O₄Sc₂V (P1̄) by r2SCAN → net moment 0.0 μB per atom
KS₃Sb (P2₁) by r2SCAN → net moment 0.0 μB per atom
CLa₅Sn₃ (P6₃/mcm) by r2SCAN → net moment 0.1 μB per atom
Al₅Re₃Sm₄ (Amm2) by r2SCAN (remark: 4f moments left out) → net moment 0.0 μB per atom
Cs₂S₄SnZn (Fddd) by r2SCAN+rVV10 → net moment 0.0 μB per atom
BiIrSe (P213) by r2SCAN+rVV10 → net moment 0.0 μB per atom
Al₃Cu₂PdRhZn (P4/nmm) by r2SCAN → net moment 0.0 μB per atom
Bi₂O₄Pb (Pcc2) by optB86b-vdW → net moment 0.0 μB per atom
CaCu₂LaSi₃SrZn (Ama2) by r2SCAN → net moment 0.0 μB per atom
B₂Ir₅Mg₂Ni (P4/mbm) by r2SCAN (remark: the magnetic order is undecided) → net moment 0.0 μB per atom
AgNaO₄Sc₂ (P2/m) by r2SCAN+rVV10 → net moment 0.0 μB per atom
B₈CdO₁₄Sr (Pm) by r2SCAN → net moment 0.0 μB per atom
Li8Sr3Ca3Si4N12 (P1) by r2SCAN → net moment 0.0 μB per atom
BiNb₅TaTe (Pmm2) by r2SCAN → net moment 0.0 μB per atom
CaMgS₄Sn (P2/m) by r2SCAN+rVV10 → net moment 0.0 μB per atom
Br₄Cs₂Mg (Pnma) by r2SCAN+rVV10 → net moment 0.0 μB per atom